Simulation summary

Task: estimate the PBEsol result for YCo2In (space group Pmma).
Answer: net magnetization 0.5 μ_B/atom

Task: estimate the EAM (force field) result for Co3AgAu3 (space group I4mm, tetragonal).
Answer: bulk modulus B_0 160 GPa

Task: estimate the PET-OMat-S (machine-learned potential) result for CaTaNbIr3 (space group I4/mmm, tetragonal).
Answer: elastic stiffness constant C44 61.79 GPa, ν (Hill average) 0.326, v_L (polycrystal) 3.892 km s⁻¹, transverse acoustic velocity v_T in polycrystalline form 1.978 km s⁻¹ and Θ_D (elastic) 254.2 K

Q: What does AM05 give for TiAg2Al (space group Fm-3m, cubic) (remark: without LO-TO splitting)?
A: The highest optical phonon frequency at Γ is 246 cm⁻¹.

Q: What does PET-MAD-S 1.6 (machine-learned potential) give for CdInN (space group P4/nmm, tetragonal) (remark: doubtful: it includes the strain energy of another functional's geometry)?
A: The formation energy per atom is 0.4 eV atom⁻¹.

Q: What does r²SCAN give for Pb5Sn2Te7 (space group Immm, orthorhombic) (Immm chemical order, 43% hetero-pairs)?
A: The volume per atom is 34 Å3/atom.

Q: What does r²SCAN give for Ca3CdO4 (space group R-3m)?
A: The volume per atom is 14 Å3/atom.

Task: estimate the HSE06 result for NbFe3Te4 (space group P-43m, cubic) (remark: doubtful).
Answer: calculated E_g 1.2 eV